Simulation summary

At the hybrid DFT (HSE06) level, Br2Cl2HgK2 in No. 12 (remark: doubtful: it includes the strain energy of another functional's geometry) shows a formation energy referenced to the C2/m phases of K2HgCl4 and K2HgBr4 of 2.823 meV per atom.